Computed values

According to RPBE, H at the fcc Cu Σ7(111) twist grain boundary (1.16 nm² per solute atom) (remark: only its sign in r2SCAN was checked against measurements) has a Rice-Wang change in work of separation per solute atom, solute at its most stable site on either fracture surface (negative if embrittling) of -0.53 eV. According to DFT (PBEsol), Mn_Si at the coincidence-site interface between C54 TiSi2(001) and wz-AlN(000-1) terminated by N (one solute per 0.79 nm² of interface, 4:9 surface-cell match, rotation angle 0.1°, AlN under 2.5% and 1.9% in-plane strain, a shortest, c longest) (remark: the same calculation in r2SCAN missed its lab check; an idealized interface, with no sites tried inside the AlN; the conductor would break within itself first; the fracture surfaces are metastable) has a change in ideal work of separation per segregant atom, Rice-Wang thermodynamic model, segregant on the TiSi2 fracture surface (negative if embrittling) of 0.34 eV. According to DFT (PBEsol), Cl at the Σ9 (114)[1-10] symmetric tilt grain boundary in bcc W (one solute atom per 0.85 nm²) (remark: only its sign in r2SCAN was checked against measurements) has a Rice-Wang change in work of separation per solute atom, solute at its most stable site on either fracture surface (negative if embrittling) of -4.17 eV. According to DFT (PBEsol), NiSi (MnP-type), (011) twin boundary, Sn on Si site (0.66 nm² per solute atom) (remark: not checked against measurements) has a Rice-Wang change in work of separation per solute atom, solute at its most stable site on either fracture surface (negative if embrittling) of -1.50 eV. At the RPBE level, gold at the coincidence-lattice interface of copper (111) with the tantalum-terminated (0001) face of WC-type TaN (one solute atom per 0.66 nm², with TaN strained -0.6% and -0.6% to fit a 4:3 surface-cell match at 30° rotation) (remark: the same calculation in r2SCAN missed its lab check; an idealized interface, with no sites tried inside the TaN; the conductor would break within itself first) shows a Rice-Wang ΔW_sep per solute, solute retained on the cleaved Cu surface (< 0 embrittling) of -0.42 eV. At the RPBE level, Rh-substituting Ni at the [001] symmetric tilt Σ5 (310) grain boundary in CsCl-type RhAl (0.84 nm² per solute atom) (remark: not checked against measurements) shows a Rice-Wang change in work of separation per solute atom, solute at its most stable site on either fracture surface (negative if embrittling) of 0.16 eV. According to RPBE, Mn-segregated Ir(111)/wz-AlN(000-1) coincidence interface, N-terminated (one solute atom per 0.77 nm², with AlN strained 1% and 1% to fit a 4:3 surface-cell match at 30° rotation) (remark: the same calculation in r2SCAN missed its lab check; an idealized interface, with no sites tried inside the AlN; the fracture surfaces are metastable) has a Rice-Wang ΔW_sep per solute, solute retained on the cleaved Ir surface (< 0 embrittling) of -0.02 eV. At the RPBE level, C at the coincidence heterointerface of Cu(111) on Si-terminated 3C-SiC(111) (one solute atom per 0.72 nm², with SiC strained -1.4% and -1.4% to fit a 13:9 surface-cell match at 13.9° rotation) (remark: the same calculation in r2SCAN missed its lab check; an idealized interface, with no sites tried inside the SiC; the conductor would break within itself first) shows a Rice-Wang ΔW_sep per solute, solute retained on the cleaved Cu surface (< 0 embrittling) of 0.22 eV.